compound  system  theory  shortest interfacial Nb-Cu bond, adsorbate Nb to substrate Cu [Å]  shortest interfacial Cl-Cu bond, adsorbate Cl to substrate Cu [Å]  maximum adsorption-induced Nb–Cl bond length change [Å]
NbCl5 adsorbed on the clean Cu(111) surface  coverage 1.14 × 10¹⁴ cm⁻², molecular state  r2SCAN+rVV10  2.62  2.35  0.284